GAM predicts that Cu incorporated on the Al sublattice (CuAl) (site 2 of 2) in rhombohedral Al4C3 (1/16 substitution) (remark: doubtful: the moment doesn't fit the electron count, so bands are partly filled on this k-mesh) has a cell spin magnetic moment of 0.583 μ_B and a highest spin magnetic moment among all atomic sites of 0.108 μ_B.
mBEEF gives In incorporated on the Co sublattice (InCo) in tetragonal CoGa2S4 [#82] (20% In substitution) a cell spin magnetic moment of 11 μ_B and a highest spin magnetic moment among all atomic sites of 2.309 μ_B.